Computed values

a-InGaZnO₄, H atom (neighbours Zn at 1.67 Å (which has 3 O), Zn at 1.68 Å (3 O); nearest O at 2.61 and 2.72 Å) at interstitial H (charge -1; as H on metal; nearest metals Zn at 1.7 Å, Zn at 1.7 Å, In at 2.6 Å, Ga at 3.3 Å and Zn at 3.3 Å) by DFT-r2SCAN (remark: such values missed their lab check, which had only other elements; a learned potential made the glass; usually not the lowest form at this charge) -> ²H quadrupole coupling constant C_Q 0.069 MHz, EFG tensor asymmetry 0.23